Simulation summary

ordered BeTe₀.₂₅Se₀.₇₅ in No. 121, N_Se / a hydrogen-like model (on r2SCAN+rVV10's band mass) (remark: a hydrogen-like estimate) / nitrogen acceptor ionization energy 0.15 eV / deepest defect transition level, from the nearer of the VBM and CBM 0.15 eV